PBEsol predicts that Rb2MgAlGe2 (#115) has a density of 3.58 g/cm³, an energy above competing phases of 39 meV/atom and a states at Fermi level of 0.44 per eV per atom. r2SCAN+rVV10 predicts that KBa3InAs2Te2 (#10) has a density of 4.81 g/cm³, an energy above competing phases of 58 meV/atom and a cohesive energy of 3.75 eV/atom. PBEsol predicts that KZn7Pd7NbF48 (#1) has a density of 4.53 g/cm³ and an energy above competing phases of 26 meV/atom. r2SCAN gives Mn2FeOs2Ir (#123) a density of 15.40 g/cm³, an energy above competing phases of 71 meV/atom, a cohesive energy of 5.88 eV/atom and a states at Fermi level of 0.57 per eV per atom.